* GeSnSr₂Zn₂ (P-6m2, no. 187): SG4 calculated band gap 0.0 eV
* Au₂CdSe₄Si (I-42m, no. 121), constrained to the Ag₂CdSiSe₄ lattice: MS0 calculated band gap 0.0 eV
* C₇H₄Cl₂O (P2₁, no. 4), +1.5% equibiaxial strain in (001): HISS calculated band gap 4.2 eV
* NbO₄Ru (Cmmm, no. 65), constrained to the NbGeO₄ lattice: PBEsol+DMFT calculated band gap 0.0 eV
* SrCa3S4 (Cmmm): TPSS calculated band gap 2.5 eV
* MoS₈SnTi₂ (Pmm2, no. 25): PBEsol+DMFT calculated band gap 0.0 eV
* C₄H₅NO₄Se (P-1, no. 2): HSE06+D3(BJ) calculated band gap 4.7 eV
* trigonal barium disilicide, ε = +1.6% along [11-20], all other strain components zero: HSE calculated band gap 0.0 eV [measured: unstrained BaSi2 (orthorhombic): band gap = 1.3 eV (polycrystal, resistivity vs temperature)]